Calculated properties

r2SCAN+rVV10 run on aniline adsorbed on Si(100)-(2×1), with one F on each dimer atom, coverage 0.85 per nm², intact finished: closest nonbonded contact between adsorbate C and surface F = 2.84 Å, maximum adsorption-induced C–N bond length change = 0.017 Å